First-principles data

Crystal; Case; Functional; Remark; Result
reaction SiFBrI2(g) + e⁻ → SiBrI2⁺(g) + F⁻(g) + e⁻; -; r2SCAN-D4//ωB97X-D3(BJ); not checked against measurements; 0 K thermochemical threshold energy 10.19 eV
interstitial C at the asymmetric 48.9° grain boundary (1 -4 0)/(-10 -2 7) (Σ51) in bcc Mo; site ranked 90 of 123 from the most stable by a learned potential, 0.81 solute atoms per nm²; GGA-PBEsol; not checked against measurements; segregation energy E_seg, referenced to the lowest-energy site in bulk Mo (negative means segregation is favorable) -0.41 eV